Computed values

| crystal | system | method | remark | net Bader charge on In in the relaxed resting position [e] | V_B(In), relaxed site [Å3] | magnetic moment of In at rest (not at a saddle point) [μ_B] | shortest interatomic distance from In after relaxation [Å] |
|---|---|---|---|---|---|---|---|
| an extra In atom in amorphous ZrB2 | relaxed from the largest voids, mean over sites | r²SCAN | a learned potential made the glass | -0.13 | 18.8 | 0 | 2.29 |